Computed values

We ran r2SCAN+rVV10 on C12H16Cl2N4O5 [P-1] and found that its shortest H–O bond length is 0.98 Å, its shortest H–N bond length is 1.01 Å, its shortest C–H bond length is 1.08 Å, its shortest C–O bond length is 1.22 Å, its shortest C–N bond length is 1.32 Å and its C–C nearest-neighbor distance is 1.37 Å. We ran DFT-r2SCAN on CoPd intermetallic [Cmmm] and found that its Co–Co nearest-neighbor distance is 2.27 Å and its shortest Co–Pd bond length is 2.61 Å. We ran r2SCAN+rVV10 on PaI4 [C2/c] and found that its shortest Pa–I bond length is 2.90 Å. We ran DFT-r2SCAN on Hf6Al7 intermetallic [R-3m] and found that its Al–Al nearest-neighbor distance is 2.61 Å, its Hf–Hf nearest-neighbor distance is 2.66 Å and its shortest Hf–Al bond length is 2.96 Å. We ran DFT-r2SCAN on La3Cu4Zn4 intermetallic [Immm] and found that its Cu–Cu nearest-neighbor distance is 2.56 Å, its shortest Cu–Zn bond length is 2.58 Å and its shortest La–Cu bond length is 3.03 Å. When RbGaPaBr6 (rubidium gallium protactinium bromide) [P-31c] is calculated with r2SCAN+rVV10, the shortest Pa–Br bond length is 2.81 Å, the shortest Ga–Br bond length is 3.07 Å and the shortest Rb–Br bond length is 3.37 Å. We ran DFT-r2SCAN on MnCu6Ga2 intermetallic [C2/m] and found that its Cu–Cu nearest-neighbor distance is 2.41 Å, its shortest Cu–Ga bond length is 2.47 Å and its shortest Mn–Cu bond length is 2.58 Å. When La4Ag intermetallic [I4/mmm] is calculated with DFT-r2SCAN, the shortest La–Ag bond length is 3.31 Å and the La–La nearest-neighbor distance is 3.75 Å. When BaRhZn2In intermetallic [P4/mmm] is calculated with DFT-r2SCAN, the shortest Rh–Zn bond length is 2.47 Å, the shortest Rh–In bond length is 2.53 Å and the shortest Ba–In bond length is 3.49 Å. We ran r2SCAN+U on Co3V(PO4)4 [Pm] and found that its shortest P–O bond length is 1.49 Å, its shortest V–O bond length is 1.81 Å and its shortest Co–O bond length is 1.83 Å. We ran DFT-r2SCAN on Ca2Zn2Ge (calcium zinc germanide) [C2/m] and found that its shortest Zn–Ge bond length is 2.59 Å, its Zn–Zn nearest-neighbor distance is 2.60 Å and its shortest Ca–Ge bond length is 3.00 Å. When Ca2Pt4Zn3 intermetallic [Cmce] is calculated with DFT-r2SCAN, the shortest Pt–Zn bond length is 2.54 Å and the shortest Ca–Pt bond length is 2.95 Å. We ran DFT-r2SCAN on Li2CeNdO2Te2 [P4mm] and found that its shortest Ce–O bond length is 2.37 Å, its shortest Nd–O bond length is 2.37 Å and its shortest Li–Te bond length is 2.73 Å. We ran DFT-r2SCAN on AgTeOF3 [P42/n] and found that its shortest Te–O bond length is 1.92 Å, its shortest Te–F bond length is 2.00 Å, its shortest Ag–F bond length is 2.38 Å and its shortest Ag–O bond length is 2.45 Å. When La2PdGa8 intermetallic [P4/mmm] is calculated with DFT-r2SCAN, the shortest Pd–Ga bond length is 2.60 Å, the Ga–Ga nearest-neighbor distance is 2.70 Å and the shortest La–Ga bond length is 3.10 Å. When Am2I5 (americium iodide) [P21/m] is calculated with r2SCAN+rVV10, the shortest Am–I bond length is 3.12 Å.